Computed values

r²SCAN+rVV10 run on hydroxylated α-Al2O3(0001) with 15.3 bridging OH/nm², reaction Ru(chd)(CO)3 → Ru(chd)(CO)2* + CO (neutral ligand's displacement; chd = 1,3-cyclohexadiene), 1.37 nm² supercell (remark: the saddle may be that of another motion) finished: Ru-O distance at the transition state (a bond that the reaction forms) = 2.26 Å, Ru-C distance at the transition state (a bond that the reaction breaks) = 3.24 Å, lower bound on the transition state's imaginary frequency = 51 cm-1
r²SCAN+rVV10 run on Cu2O(100) with 5.6 bridging OH/nm² (model of native copper oxide), reaction RuCpEt(CO)2 → Ru(C5H5)Et(CO)* + CO (RuCpEt(CO)2 = dicarbonyl(cyclopentadienyl)(ethyl)ruthenium), surface cell area 1.43 nm² finished: Ru-O distance at the transition state (a bond that the reaction forms) = 2.64 Å, Ru-C distance at the transition state (a bond that the reaction breaks) = 2.48 Å, lower bound on the transition state's imaginary frequency = 132 cm-1
r²SCAN+rVV10 run on O-covered Ru(0001) (8.9 O atoms per nm² on the terrace), etch step *RuO + *O → RuO2(g) (the Ru is an adatom, and takes O from the terrace), 1.01 nm² supercell finished: Ru-O distance at the transition state (a bond that the reaction forms) = 2.53 Å, Ru-O distance at the transition state (a bond that the reaction breaks, shortest of 3) = 1.97 Å, Ru-O distance at the transition state (a bond that the reaction breaks, longest of 3) = 2.34 Å, lower bound on the transition state's imaginary frequency = 295 cm-1
r²SCAN+rVV10 run on noncrystalline SiO2 with a surface Si-CH3 concentration of 4.1 per nm², reaction RuO4 → RuO4 (which only trades O with the surface, and is left with no bond to it), surface cell area 1.45 nm² (remark: one patch of a glass that a learned potential made; the saddle may be that of another motion; the slab may have a lower form) finished: Ru-O distance at the transition state (a bond that the reaction forms) = 1.93 Å, O-Si distance at the transition state (a bond that the reaction forms) = 1.64 Å, Ru-O distance at the transition state (a bond that the reaction breaks) = 1.92 Å, O-Si distance at the transition state (a bond that the reaction breaks) = 2.72 Å, lower bound on the transition state's imaginary frequency = 43 cm-1
r²SCAN+rVV10 run on hydroxylated monoclinic ZrO2(-111), with 4.5 bridging OH per nm², reaction Ru(chd)(CO)3 → Ru(chd)(CO)2* + CO (Ru(chd)(CO)3 = tricarbonyl(1,3-cyclohexadiene)ruthenium), 1.33 nm² cell finished: Ru-O distance at the transition state (a bond that the reaction forms) = 2.54 Å, Ru-C distance at the transition state (a bond that the reaction breaks) = 2.48 Å, lower bound on the transition state's imaginary frequency = 122 cm-1, zero-point correction to the transition-state energy (relative to the separated reactants) = -0.02 eV
r²SCAN+rVV10 run on unpassivated TiN(100) surface, reaction RuO4 → RuO3* + O* (dissociative adsorption), 1.16 nm² supercell (remark: other bonds change too; the saddle covers only a later part of the step) finished: Ru-O distance at the transition state (a bond that the reaction breaks) = 2.87 Å, lower bound on the transition state's imaginary frequency = 157 cm-1
r²SCAN+rVV10 run on bare tetragonal W2N(001), of the β-Mo2N type, reaction RuO4 → RuO3* + O*, surface cell area 1.46 nm² (remark: other bonds change too; the saddle may be that of another motion; the slab has a lower form) finished: Ru-O distance at the transition state (a bond that the reaction breaks) = 3.77 Å, lower bound on the transition state's imaginary frequency = 114 cm-1, zero-point correction to the transition-state energy (relative to the separated reactants) = -0.02 eV
r²SCAN+rVV10 run on amorphous WO3 with 4.1 × 10¹⁴ OH/cm² (model of W native oxide), reaction RuO4 → RuO4 (which only trades O with the surface, and is left with no bond to it), surface cell area 1.46 nm² (remark: one patch of a glass that a learned potential made; the saddle covers only part of the step; the saddle may be that of another motion) finished: Ru-O distance at the transition state (a bond that the reaction forms) = 1.96 Å, O-W distance at the transition state (a bond that the reaction forms) = 1.93 Å, Ru-O distance at the transition state (a bond that the reaction breaks) = 1.95 Å, lower bound on the transition state's imaginary frequency = 48 cm-1, zero-point correction to the transition-state energy (relative to the separated reactants) = 0.02 eV